Within r2SCAN+rVV10 with HSE06 band edges, In at the Sn position (InSn) in SnSiSe3 (No. 14) is found to have a charge-state transition level (0/−1) referenced to the VBM of 0.89 eV and a charge-state transition level (0/−1) under the CBM of 1.32 eV.

Within r2SCAN+rVV10 with HSE06 band edges, H vacancy in C6H11N3 (C2/c) (site 8f at 0.25 0.42 0.23) is found to have an unpaired electron count at charge +1 of 0.00, an unpaired electron count at charge 0 of 1 and an unpaired electron count at charge -1 of 0.00.

Within HSE06, a (0001)-oriented surface of chromium(III) sulfate (Cr2(SO4)3) (No. 148) (top layer CrO3, then 3 O, from the bulk band edges) is found to have an EA of 4.50 eV.

Within r2SCAN+rVV10 with HSE06 band edges, interstitial Rb in Cs2Rb3Br5 (C2/m) (in the growth that favours it most) is found to have a defect formation energy of the +1 charge state for EF at the valence band edge of -3.57 eV and a defect formation energy of the 0 charge state for EF at the valence band edge of 1.42 eV.

Within HSE06, a Tl5Se2I(001) slab (No. 140) (top layer half a layer of I, then 2 Tl, from the bulk band edges) is found to have an EA of 3.60 eV.

Within r2SCAN, an YIrSn(001) slab (No. 62) (top layer Y, then Ir) is found to have a directionally averaged tensile surface stress of 1.5 N/m.

Within r2SCAN, a Mg5CrS6(10-1) slab (No. 12) (top layer S, then Mg5CrS4) is found to have a magnetic moment within the atomic spheres of the uppermost Cr atoms of 3.53 μB.

Within r2SCAN+U, a neutral missing O atom (VO) in Ba2Ti6O13 (No. 12) (under O-rich conditions, 4i site with fractional coordinates 0.13, 0, 0.62) is found to have a ΔM_net of 2 μB.